Computed values

When C on B's site next to C on B's site in BN (space group F-43m) (charge -1, spin 1/2, about C1 symmetry, nucleus: N with 3 B at 1.47 to 1.49 Å, 1.95 Å from the atom with the most spin) is calculated with r²SCAN on HSE06 geometries (remark: this charge is never the stable one), the ¹⁴N quadrupole coupling constant e²qQ/h is -1.61 MHz and the local spin population from Voronoi analysis is 0.257 electrons.
When a defect pair of a scandium dopant on an aluminum site and a vacancy on the aluminum sublattice in aluminum nitride (AlN) (charge 0, spin 3/2, about Cs symmetry, nucleus: N with 3 Al at 1.87 to 1.89 Å, with the most spin, mean of 2 alike) is calculated with r²SCAN on HSE06 geometries, the ¹⁴N quadrupole coupling constant e²qQ/h is 4.86 MHz and the local spin population from Voronoi analysis is 0.737 electrons.